Simulation summary

carbon on the oxygen site with added hydrogen near the interface of a-SiO₂ on a-InGaZnO₄, a-InGaZnO₄ side of interface 1, d = 1.7 Å; TASK (remark: one site in one model; a metastable level in HSE06; the passivant doesn't stay bonded at the defect; a nearby site is lower; a lower state of another sort isn't counted; includes a wider rearrangement of the stack; an unsure charge correction; its depth differs with its charge; the same calculation in HSE06 missed its lab check); thermodynamic transition level ε(+7/+5) relative to the valence band maximum of amorphous InGaZnO₄: 1.66 eV
carbon on the oxygen site with added hydrogen near the interface of a-HfO₂ on a-InGaZnO₄, a-InGaZnO₄ side of interface 2, d = 1.0 Å; r2SCAN (remark: one site in one model; one charge is only metastable; the same calculation in HSE06 missed its lab check); thermodynamic transition level ε(+1/0) relative to the valence band maximum of amorphous InGaZnO₄: 3.08 eV
O interstitial near the amorphous Al₂O₃/amorphous InGaZnO₄ interface, InGaZnO₄ (amorphous), 3.0 Å in from interface 2, first coordination shell 1 In + 1 O + 1 Zn at defect charge 0 vs. 1 Al + 2 In + 1 Zn at -2; r2SCAN (remark: one site in one model; a metastable level in HSE06; the glass itself may hold the carrier; not converged with the cell's size; its depth differs with its charge; the same calculation in HSE06 missed its lab check); thermodynamic transition level ε(0/-1) relative to the valence band maximum of amorphous InGaZnO₄: 0.61 eV